Calculated properties

formula & space group & method & result \\
\hline
RbPtGe$_2$ & Cmcm, orthorhombic & r²SCAN & Ge 4p orbital occupancy per atom 2.7; occupied Ge 4p band centre relative to E$_F$ -3.03 eV \\
ZnC$_4$N$_4$H$_2$S$_6$ & Pbcn, orthorhombic & r2SCAN+rVV10 & H 1s orbital occupancy per atom 0.5; occupied H 1s band center relative to the valence band maximum -8.81 eV; S 3p orbital occupancy per atom 4.2; occupied S 3p band center relative to the valence band maximum -2.89 eV \\
V$_7$P$_4$ & C2/m, monoclinic & r²SCAN & V 3d orbital occupancy per atom 4.1; occupied V 3d band centre relative to E$_F$ -2.39 eV; P 3p orbital occupancy per atom 3.7; occupied P 3p band centre relative to E$_F$ -5.09 eV \\
C$_{15}$H$_8$ClNO$_2$ & P$\bar{1}$, triclinic & r2SCAN+rVV10 & C 2p orbital occupancy per atom 2.7; occupied C 2p band center relative to the valence band maximum -5.55 eV; H 1s orbital occupancy per atom 0.7; occupied H 1s band center relative to the valence band maximum -6.48 eV; O 2p orbital occupancy per atom 4.4; occupied O 2p band center relative to the valence band maximum -4.89 eV \\